Computed values

α-cristobalite SiO2(101) with 4.9 OCH3 per nm², butanethiol adsorbed, 1.63 nm² cell; r2SCAN+rVV10 (remark: not checked against measurements); energy of molecular adsorption, with negative values meaning bound: -0.51 eV
clean (110) surface of tungsten, bis(ethylcyclopentadienyl)ruthenium adsorbed on a full inhibitor layer of pyridine (bound by pyridine → C5H4N* + ½ H2; 4.7 per nm²), less one molecule per cell,, 1.48 nm² cell; optB88-vdW//r2SCAN+rVV10 (remark: not checked against measurements); energy of molecular adsorption, with negative values meaning bound: -1.17 eV
amorphous Al₂O₃ surface with an OH density of 7.2 nm⁻², trimethylaluminium adsorbed on a full inhibitor layer of (dimethylamino)trimethylsilane (bound by SiMe3(NMe2) + H* → SiC3H9* + C2H7N; 2.7 per nm²), less one molecule per cell,, 1.11 nm² cell; HSE06-D3(BJ)//r2SCAN+rVV10 (remark: not checked against measurements; one patch of a glass that a learned potential made; the slab has a lower form); energy of molecular adsorption, with negative values meaning bound: -1.83 eV
bare Ru(0001), tetrakis(ethylmethylamido)hafnium adsorbed on a full inhibitor layer of butanethiol (bound by BuSH → C4H9S* + ½ H2; 5.7 per nm²), 1.57 nm² cell; optB88-vdW//r2SCAN+rVV10 (remark: not checked against measurements); energy of molecular adsorption, with negative values meaning bound: -0.91 eV